Simulation summary

We ran rMS-RPBEl on Hg on the Zn site (HgZn) (4-fold site) in CrZnSF5 (#1) (1 in 4) (remark: doubtful: it includes the strain energy of another functional's geometry) and found that its substitution energy E_sub is 2.3 eV.